Calculated properties

Task: estimate the binary-encounter-Bethe (BEB) theory on G0W0 levels//ωB97X-D3(BJ) result for gaseous Hf(NCO)4 (name: tetrakis(isocyanato)hafnium) (remark: not checked against measurements).
Answer: peak value of the total electron ionisation cross-section Q_ion 21.6 Å² and energy of the electron-impact ionisation cross-section maximum 91 eV

Task: estimate the r2SCAN + Landauer transport result for F at the (11-22)[1-100] symmetric tilt grain boundary in hcp Ru (substituting for Ru, 1.06 solute atoms per nm²) (remark: this method missed its lab check on pure metals' clean boundaries; may not be converged).
Answer: Δγ_GB (specific resistance change from the clean GB) 0.094 fΩ m², specific resistance (resistance × area) 0.486 fΩ m², mean electron reflection probability 45.0 % and ballistic Landauer conductance per unit area 0.9253 ×10¹⁵ S/m²

Task: estimate the PBEsol on HSE06 geometries result for In on Hf's site next to N on O's site in monoclinic HfO2 [P21/c] (charge -1, spin 1/2, on the O site with 3 Hf at a mean 2.08 Å, about C1 symmetry, nucleus: O with 3 Hf at 2.04 to 2.15 Å, 2.77 Å from the atom with the most spin) (remark: this charge is never the stable one).
Answer: Fermi contact hyperfine coupling a_iso of ¹⁷O -11.5 MHz, ¹⁷O dipolar hyperfine coupling T (A∥ = a_iso + 2T) -7.42 MHz, oxygen-17 quadrupole coupling constant (QCC) 0.84 MHz and local spin population from Voronoi analysis 0.047 electrons

Task: estimate the r2SCAN+rVV10 result for the reaction O-AlMeCl* + H2O → O-AlMe(OH)* + HCl (co-reactant's ligand exchange; following O-H* + AlMe2Cl → O-AlMeCl* + CH4; the grafted Al is bonded to one O and one OH of the surface) on α-cristobalite SiO2(101) with 4.9 single silanols per nm² (1.63 nm² cell).
Answer: outward dipole moment change Δμ per cell after the reaction step, relative to the surface before it, excluding any gas-phase product 0.35 e Å